First-principles data

CaAgBi [F-43m] was studied in PBEsol, where its incompressibility equals 51 GPa.

FePdNi [I4mm] was studied in MACE-MPA-0 (machine-learned potential), where its incompressibility equals 169 GPa.

Within r²SCAN, FeZn3Te4 [P-42m] is found to have an incompressibility of 49 GPa.

Hf3TiC4 [Pm-3m] was studied in HSE06, where its incompressibility equals 249 GPa.

BaRhAs2 [R-3m] was studied in PBEsol, where its incompressibility equals 81 GPa.

YScIn2N4 [P2/m] was studied in PET-OMAD-S (machine-learned potential), where its incompressibility equals 176 GPa.

Ta4WTi [P4/mmm] was studied in PET-MAD-S 1.6 (machine-learned potential), where its incompressibility equals 144 GPa.

Within PBEsol, KAgAsCl6 [C2] is found to have an incompressibility of 13 GPa.

Pd2GeSb [Pmc21] was studied in PET-OMAD-S (machine-learned potential), where its incompressibility equals 118 GPa.

Within PBEsol, HgP2 [I4122] is found to have an incompressibility of 53 GPa.

Mg2CdIr9 [Imm2] was studied in MACE-MPA-0 (machine-learned potential), where its incompressibility equals 238 GPa.

LaScNi2Sn2 [P-3m1] was studied in PBEsol, where its incompressibility equals 96 GPa.